Crystal	Space group	System	Functional	Remark	Result
amorphous 5:1:6 indium-gallium-zinc oxide	-	In atom (bonded to 5 O; 3.09 Å from the defect) at interstitial H (charge +1; as a hydroxyl; nearest metals Ga at 2.4 Å, In at 2.6 Å, Zn at 2.9 Å, In at 3.1 Å and In at 3.2 Å)	r²SCAN	such values missed their lab check, which had only other elements; a learned potential made the glass	¹¹⁵In nuclear quadrupole coupling constant (C_Q) 213 MHz; quadrupolar asymmetry parameter ηQ 0.56
1L H-WTe2 on polar 1L CuInP2S6	-	√3×√3 on 1×1 cells, rotated by 30°, the polar layer strained to fit, the polar layer's dipole away from H-WTe2, which lies on its side without the Cu	optB86b-vdW	not checked against measurements	valence band offset (H-WTe2's edge minus the polar layer's) 1.405 eV; valence band edge of H-WTe2 relative to the vacuum below the polar layer -4.572 eV; conduction band offset (H-WTe2's edge minus the polar layer's) 0.880 eV; conduction band edge of H-WTe2 relative to the vacuum below the polar layer -3.419 eV
gas-phase protolysis Rh(cod)Cp + HBr → Rh(cod)Br + CpH	-	cod: 1,5-cyclooctadiene	transition-state theory with Eckart tunneling on PW6B95-D3(BJ)//ωB97X-D3(BJ)	the same calculation in ωB97M-V missed its lab check on rates	log10 rate constant (cm3 molecule-1 s-1, 100 °C, high-P limit) -21.7; log10 rate constant (cm3 molecule-1 s-1, 200 °C, high-P limit) -20.0; log10 rate constant (cm3 molecule-1 s-1, 300 °C, high-P limit) -18.9; log10 rate constant (cm3 molecule-1 s-1, 400 °C, high-P limit) -18.2
surface reaction CH2N_ads → CH2_ads + N_ads on single-crystal Pt(111)	-	-	harmonic transition-state theory on optB88-vdW//rev-vdW-DF2	the same calculation in rev-vdW-DF2 missed its lab check on barriers	log10 k_fwd (s⁻¹) at 200 °C -4.7; log10 k_fwd (s⁻¹) at 300 °C -1.6; log10 k_fwd (s⁻¹) at 400 °C 0.7; log10 of the reverse reaction rate per site in s⁻¹ at unit coverages and 300 °C 0.4
Ta(OH)3Cl2 + H2O → Ta(OH)4Cl + HCl (gas-phase protonolysis)	-	-	transition-state theory with Eckart tunneling on PBE0-D3(BJ)//ωB97X-D3(BJ)	the same calculation in ωB97M-V missed its lab check on rates	log10 rate constant (cm3 molecule-1 s-1, 100 °C, high-P limit) -14.6; log10 rate constant (cm3 molecule-1 s-1, 200 °C, high-P limit) -14.3; log10 rate constant (cm3 molecule-1 s-1, 300 °C, high-P limit) -14.1; log10 rate constant (cm3 molecule-1 s-1, 400 °C, high-P limit) -14.0
fluorinated β-Ga2O3(010) with 11.6 F/nm²	-	ligand transfer F* + BCl3 → Cl* + BFCl2, which hands Cl to a top Ga atom (originally bonded to 3 F and 2 O), A = 1.37 nm² per surface cell	RPBE//r2SCAN+rVV10	r2SCAN+rVV10 missed its lab check on barriers; no saddle was found; the ligand ends on another atom; the surface is metastable, as it has a lower form	Ea from the adsorbed state -0.55 eV
cubic ordered ZnSe0.25S0.75	P-43m	Ta_Zn defect, ordered alloy, elemental reference states for all atomic chemical potentials	rev-vdW-DF2 with HSE06 band edges	not checked against measurements	formation energy (EF = Eg/2) 2.48 eV; equilibrium charge state for a mid-gap Fermi level 1 e
indium gallium oxide (amorphous, 1 In per 5 Ga)	-	O atom (bonded to 2 In and 1 Ga; 3.66 Å from the defect) at interstitial H (charge +1; as a hydroxyl; nearest metals Ga at 2.3 Å, Ga at 2.5 Å, In at 2.5 Å, Ga at 2.6 Å and Ga at 3.0 Å)	r²SCAN	not checked against measurements; a learned potential made the glass; without the cell's charged background, about 0.2 eV higher per unit of positive charge; with the core hole its sign may differ	ΔEB(O 1s, initial state) with respect to the pristine-film O average -0.05 eV; defect-induced initial-state shift in the O 1s binding energy of the same atom -0.04 eV
monoclinic HfO2	-	Lu_Hf–V_O, defect charge +1, O site with CN = 3, host d(O–Hf) = 2.04–2.14 Å	r²SCAN	such values missed their lab check, which had only other elements; the frozen core may make Hf's shifts 10 to 20% too large	Hf 4f EB(defective) − EB(pristine) in the initial-state picture for an atom 2.8 Å from the defect centre 0.22 eV; Hf 4f EB(defective) − EB(pristine) in the initial-state picture for an atom 3.2 Å from the defect centre 0.40 eV; Hf 4f EB(defective) − EB(pristine) in the initial-state picture for an atom 4.4 Å from the defect centre 0.06 eV; Hf 4f EB(defective) − EB(pristine) in the initial-state picture for an atom 5.3 Å from the defect centre 0.45 eV
α-cristobalite SiO2(101) slab with 4.9 single Si–OH groups per square nanometer of surface	-	reaction Y-O-H* + AlMe3 → Y-O-AlMe2* + CH4 (next cycle's ligand exchange; following O-H* + YCp3 → O-Y(C5H5)2* + CpH and then O-Y(C5H5)2* + H2O → O-Y(C5H5)(OH)* + CpH and then O-Y(C5H5)(OH)* + H2O → O-Y(OH)2* + CpH; the grafted Y is bonded to three O and one OH of the surface), lateral cell size 1.63 nm²	rev-vdW-DF2//r2SCAN+rVV10	r2SCAN+rVV10 missed its lab check on barriers; a surface group had already gained or lost an atom, unlike in the equation; the starting fragment isn't quite the equation's	activation energy Ea measured from the adsorbed state 1.08 eV; E(TS) − E(separated reactants) -0.75 eV; reverse barrier from the adsorbed products 1.64 eV
Si(110) with a monolayer of H (one on each outermost Si atom)	-	etch step (*Si)Si(OH)3 + H2O(g) → *SiH + Si(OH)4(g) (H2O breaking the last Si-Si back bond; once the site has reacted with 2 H2O), 1.25 nm² slab model	r2SCAN+rVV10	may include the relief of strain in an etched pit	ZPE correction to the reaction energy (separated reactants → separated products) -0.01 eV
amorphous 2:1:3 indium-gallium-zinc oxide	-	Zn atom (bonded to 4 O; to 5 O without the defect; 2.52 Å from the defect) at an O vacancy (charge 0; the missing O was bonded to 2 In, 1 Ga and 1 Zn; nearest metals In at 2.3 Å, In at 2.4 Å, Zn at 2.5 Å, Ga at 3.0 Å and Zn at 3.2 Å)	r²SCAN	not checked against measurements; a learned potential made the glass; with the core hole its sign may differ	ΔEB(Zn 1s, initial state) with respect to the pristine-film Zn average -0.02 eV; defect-induced initial-state shift in the Zn 1s binding energy of the same atom -0.16 eV
Mo	Im-3m	ordered W-for-Mo substitution (1 per 16 Mo sites), neutral Mo15W supercell, space group Pm-3m, uniaxial tension along [100], transverse stresses relaxed	r²SCAN	-	σ_true at 15% tensile strain 30.8 GPa
Pca2₁ ZrO2 with Ba on 3.12% and W on 3.12% of the cation sites	-	zero pressure, one Zr30BaWO64 SQS	GGA-PBEsol	not checked against measurements; uncertain, as one strain is very soft	Hill average of the bulk modulus, KH 184 GPa; VRH shear modulus 93 GPa
Te diffusion along the Σ5 (310)[001] symmetric tilt grain boundary in fcc Rh	-	-	r²SCAN	this method missed its lab check; may depend on the cell's width	diffusion activation energy along [001], including any defect formation 1.70 eV; minimum activation energy over directions, referenced to bulk diffusion -1.44 eV; difference between grain-boundary and bulk activation energies plus segregation energy (lowest-barrier direction) -2.49 eV
β-Si3N4(0001) surface terminated with 6.0 NH2 and 6.0 NH per nm²	-	band of the skeletal bend at C bonded to three C and Ru (the higher in wavenumber of 2 such; one mode per cell) at the reacting site after the step N-H* + Ru(EtCp)(dmpd) → N-Ru(EtCp)* + Hdmpd (dmpd = 2,4-dimethylpentadienyl), A_cell = 1.5 nm²	rev-vdW-DF2	such values missed their lab check in r2SCAN+rVV10; the product may have lower forms	harmonic vibrational frequency 625 1/cm
amorphous 1:3:6 indium-gallium-zinc oxide	-	Ga atom (bonded to 4 O; 3.42 Å from the defect) at an O vacancy holding one H (charge -1; as H on metal; the missing O was bonded to 2 Ga and 2 Zn; nearest metals Zn at 1.8 Å, Zn at 2.2 Å, Ga at 2.7 Å, Ga at 3.1 Å and Ga at 3.4 Å)	LAK on r2SCAN geometries	such values missed their lab check; a learned potential made the glass; it may ionize in a larger cell; metals trap two of the electrons, and in HSE06 such forms are almost never as stable as charge +1	nuclear quadrupole coupling constant C_Q of ⁷¹Ga -14.0 MHz
tetragonal rutile SnO2	-	Tc_Sn defect, charge +2, spin 1/2, about D2h symmetry, nucleus: O with 3 Sn at 2.05 to 2.07 Å, 3.62 Å from the atom with the most spin, mean of 4 alike	r2SCAN on HSE06 geometries	in a test radical the isotropic part was over 25% off the all-electron value	a_iso(¹⁷O) -1.13 MHz; anisotropic ¹⁷O hyperfine coupling constant b (A∥ = a + 2b) -0.42 MHz
short-circuited RuO2(100)/Hf0.5Zr0.5O2(001)/RuO2(100) capacitor with a polar Pca2_1 film and O-terminated electrodes	-	8 cation planes thick, ordered alloy, rutile RuO2 strained to fit the film, abrupt single-domain model, polarization counted from cubic fluorite, with 1/2 O added and 1/2 H added for each outermost cation at its top interface, polarized away from the top interface, at the interface that the polarization points toward	r2SCAN+rVV10	not checked against measurements; the film became distorted at an interface; the film reconstructed here	out-of-plane separation Δz between the film's outermost cations and the electrode's terminating plane 1.52 angstrom; electrode rumpling (first atomic layer) 0.51 angstrom; Bader charge per unit area of the electrode half nearer the interface -2.12 e/nm²; avg. Bader charge, outermost film O -1.14 e; maximum vertical offset Δz of the film's O from its outermost cations (positive toward the electrode) 1.28 angstrom
MgSiO3 with an amorphous structure	-	reaction Si-O + HBr → Si-Br + H-O of one molecule with one Si-O bond, for a representative 1.62 Å bond between the Si under attack (bound to 4 O) and the leaving-group O (bound to 1 Si and 2 Mg, at 100° and 141° to the bond)	PBE0-D3(BJ) on r2SCAN+rVV10 geometries	a learned potential made the glass	calculated gamma-point energy gap of the simulation cell before exposure to the molecule 6.43 eV
slab model of the tetragonal Hf0.5Zr0.5O2 (112) surface (P42/nmc, free-standing, 8 cation layers)	-	Miller indices referred to a 3.6 × 3.6 × 5.2 Å cell, alternating Hf and Zr planes, 1 O each replaced by 2 Cl per surface per 37 Å² cell	r2SCAN+rVV10	not checked against measurements; it may have no barrier to the lower form; only metastable	surface stress f along the 5.06 Å cell axis (f > 0 for tension) -1.96 N/m; surface stress perpendicular to the 5.06 Å cell edge (tensile positive) 2.07 N/m; magnitude of the surface stress fxy (x along the 5.06 Å cell edge) 0.95 N/m
zincite (ZnO)	-	N_O–V_Zn, spin magnetic moments of 2 and 1 μB in charge states -1 and -2, respectively	HISS + one-dimensional multiphonon theory with HSE06 coupling	one charge is never the lowest (negative U); from an extrapolated curve; other routes probably dominate; depends on where the coupling is taken; such values missed their lab check badly, and real capture can be far faster	direct MPE hole capture cross section at 300 K (initial charge -2) 9.5e-19 cm²
amorphous 5:1:3 indium-gallium-zinc oxide	-	In atom (bonded to 6 O; 3.90 Å from the defect) at an O vacancy holding two H (charge 0; as two H on metals; the missing O was bonded to 2 In and 2 Zn; nearest metals In at 2.1 Å, Zn at 2.3 Å, In at 2.4 Å, Zn at 2.6 Å and Zn at 3.7 Å)	r²SCAN	such values missed their lab check, which had only other elements; a learned potential made the glass	¹¹⁵In nuclear quadrupole coupling constant (C_Q) 216 MHz; quadrupolar asymmetry parameter ηQ 0.72
wurtzite AlN with Sr on 25% of the cation sites and Ge on 25% of the cation sites	-	stress-free, one quasi-random Al24Sr12Ge12N48 cell, single domain	HSE	not checked against measurements	piezoelectric tensor component e33 0.65 C/m²; piezoelectric tensor component e31 -0.35 C/m²; piezoelectric tensor component e15 -0.23 C/m²; piezoelectric modulus e31,f of a laterally clamped film -0.57 C/m²